Calculated properties

At the TASK level, C at an interstitial site near the interface between (112̄0)-oriented 4H-SiC and its SiO₂ overlayer (interface 2, 4.6 Å inside the a-SiO₂, the +2 charge state binding to 1 O and 1 Si, the -2 state to 1 O and 2 Si) (remark: one site in one model; shallow levels aren't counted; includes a wider rearrangement of the stack; its rebonding leaves an atom further out short of a bond) shows an equilibrium charge state for E_F = E_VBM of 4H-SiC of 2 e and a stable charge state for E_F at the 4H-SiC conduction band minimum of 0.00 e.